Calculated properties

Crystal & System & Method & Remark & Result \\
\hline
V_O near the a-Al$_2$O$_3$/a-InGa$_3$Zn$_2$O$_8$ interface & site with 2 Al, 1 Ga and 1 In neighbors in amorphous Al$_2$O$_3$, 0.4 Å away from interface 2 & HSE06 & one site in one model; one charge is only metastable; a nearby site is lower; a lower state of another sort isn't counted; includes a wider rearrangement of the stack; not converged with the cell's size; a lower structure may be missing; this method missed its lab check & (+2/0) charge transition level above the VBM of amorphous InGa$_3$Zn$_2$O$_8$ 3.63 eV; (+2/0) charge transition level below the CBM of amorphous InGa$_3$Zn$_2$O$_8$ -0.77 eV; (+2/0) charge transition level above the VBM of amorphous Al$_2$O$_3$ 3.26 eV; (+2/0) charge transition level below the CBM of amorphous Al$_2$O$_3$ 2.18 eV \\
interstitial hydrogen near the interface between amorphous HfO$_2$ and the underlying amorphous InGa$_3$Zn$_2$O$_8$ & 1.4 Å deep in the amorphous InGa$_3$Zn$_2$O$_8$ measured from interface #1, number of bonds: 1 to O for charge +1 e, 1 to In and 1 to Zn for charge -1 e & TASK & one site in one model; one charge is only metastable; the glass itself may hold the carrier; includes a wider rearrangement of the stack; the same calculation in HSE06 missed its lab check & (+1/-1) charge transition level above the VBM of amorphous InGa$_3$Zn$_2$O$_8$ 2.85 eV \\